First-principles data

r2SCAN+U gives the (120) surface plane of MgNiO6Si2 (P2_1/c) a surface energy of 1.25 J/m².
r2SCAN+rVV10 predicts that the (001) surface plane of Rb2Se14Zn13 (P-4m2) has a surface energy of 0.18 J/m².
r2SCAN predicts that the (100) surface of Sc8SbO4(AsO4)7 (I-42m) has a surface energy of 0.96 J/m².
r2SCAN+rVV10 gives the (001) surface plane of Li2Mo3Te4 (P-1) a surface energy of 0.48 J/m².
r2SCAN predicts that the (20-23) surface plane of CaSe (P6_3/mmc) has a surface energy of 0.71 J/m².
r2SCAN predicts that the (150) surface plane of AlBW MAB phase has a surface energy of 2.20 J/m².
r2SCAN+rVV10 predicts that the (100) surface plane of F30O6Te7 (P-1) has a surface energy of 0.12 J/m².
r2SCAN+rVV10 predicts that the (100) surface of CoNiZnGa5 (Pmn21) (no spin) has a surface energy of 1.49 J/m².